crystal & symmetry & case & functional & remark & heat of formation [eV atom⁻¹] \\
\hline
Al2SbAs & P-4m2 & - & PBE & - & -0.30 \\
PbSrRu2O6 & Amm2 & - & SCAN & doubtful: it includes the strain energy of another functional's geometry & -1.57 \\
Mg3Zn4O7 & Cm & Cm order with 43% unlike pairs & r2SCAN & - & -2.19 \\
CaPbF4 & R-3m & - & r2SCAN & - & -3.44 \\
HfSi4C5 & P3m1 & - & PBEsol & - & -0.14 \\
ZrS & P63/mmc & - & LDA & - & -1.93 \\
CaPdBr6 & R-3 & - & RPBE & - & -1.05 \\
Sc2PbTiO6 & Pmn21 & - & PBE & - & -2.82 \\
NbWS2Se2 & P3m1 & - & LDA & doubtful: it includes the strain energy of another functional's geometry & -0.96 \\
Ti4NbN5 & Immm & - & SevenNet-0 (machine-learned potential) & - & -1.62 \\
WMoO4 & P21/c & - & PBE & - & -1.89 \\
Zr2VWMn4 & R-3m & - & r2SCAN & doubtful: it includes the strain energy of another functional's geometry & 0.11 \\
K2TaNbS6 & P4/mmm & - & LDA & - & -1.13 \\
Sr2Ti2Sb2OF2 & I4/mmm & - & PBEsol & - & -2.31 \\
ZrRuSi2 & Pmc21 & - & PET-MAD-S 1.6 (machine-learned potential) & - & -0.57 \\
Sm2Mn17C3 & R-3m & - & PBE & - & -0.07 \\